According to GFN1-xTB (tight binding), ordered Sn0.375Si0.625 in Cm, #8 has a volume of 25.5 Å³/atom. At the DFT (PBE) level, MnZnO2 in Pm (on the lattice of CoZnO2) shows a largest spin moment on one atom of 4.551 μB. At the PBE+D3(BJ) level, WNbS3Se in P3m1, #156 (-1.2% equibiaxial strain in (0001)) shows a strain normal to the (0001) plane of 0.298 %. At the r2SCAN+rVV10 level, TlRb2SbCl6 in Fm-3m, #225 shows a calculated band gap of 1.42 eV. According to PBE+D3(BJ), Bi2Sb2SeTe5 in Cm, #8 (+3% [010] uniaxial strain) has a volume of 31.9 Å³/atom. According to DFT-LDA, Li4PCl in R-3m, #166 ((0001) in-plane biaxial strain of +2%, no out-of-plane cell relaxation) has a mean electron effective mass of 0.30 m_e. At the DFT (PBEsol) level, PtCuGa6 in P-6m2 shows a volume of 16.7 Å³/atom. At the LDA (VWN) level, Ti2CS2 in I4/mmm, #139 (+1% equibiaxial strain in (001)) (remark: doubtful) shows a density of states within about 0.2 eV of the Fermi level of 0.301 states/eV per atom. At the PBE0 level, goethite (HFeO2) in Pnma, #62 shows a calculated band gap of 4.18 eV. According to DFT (PBE), MnV3CP2 in P-62m, #189 has a largest spin moment on one atom of 1.750 μB. According to AM05, Pb3S2Se in P-3m1, #164 has a calculated band gap of 0.22 eV. According to DFT (PBEsol), Nb4Ta3N7 in C2/m, #12 (under an applied pressure of 1.5 GPa) has a calculated band gap of 0.00 eV. At the r2SCAN meta-GGA level, MgCd3O4 in P3m1 shows a volume of 15.3 Å³/atom. According to MS2, a nanosheet of ScBi2SbTe6 has a hole mass (harmonic mean over directions) of 0.833 m_e. At the RPBE level, ReNiSb in F-43m shows an elastic constant C11 of 200.1 GPa, an elastic constant C12 of 141.1 GPa and an elastic constant C44 of -20.39 GPa. At the DFT-LDA level, a nanosheet of moly disulfide (under an in-plane biaxial strain of +3%) shows an electron affinity of 4.81 eV. At the MACE-MPA-0 (machine-learned potential) level, CdCaAsBr in P-6m2, #187 shows a bulk modulus of 39 GPa. At the RPBE level, Fe2RbO6 in Fd-3m, #227 shows a density of states within about 0.4 eV of the Fermi level of 0.396 states/eV per atom, a spin polarisation near the Fermi level of -37.51 % and a largest spin moment on one atom of 2.153 μB. According to MACE-MPA-0+D3(BJ) (machine-learned potential), ordered Sn0.5Si0.5O2 in P2, #3 (remark: without LO-TO splitting) has a highest zone-center phonon frequency of 1016 cm-1. According to rSCAN, VTi3O8 in P-4m2, #115 (remark: doubtful) has a density of states within about 0.4 eV of the Fermi level of 0.228 states/eV per atom and a spin polarisation near the Fermi level of 98.65 %. According to DFT (PBEsol), Ag3Ca3P2As in P-6, #174 has a volume of 19.7 Å³/atom. According to DFT-LDA, W5Ta3 in Pmmm, #47 (remark: without LO-TO splitting) has a highest zone-center phonon frequency of 222 cm-1. According to HSE03, ordered Ge0.5Si0.5O2 in Cmmm, #65 (at the lattice parameters of SnSiO4) has a calculated smallest direct gap of 2.688 eV. At the r2SCAN meta-GGA level, Pb4SSe2Te in Pmm2 (remark: doubtful: it includes the strain energy of another functional's geometry) shows a formation energy of -0.59 eV/atom.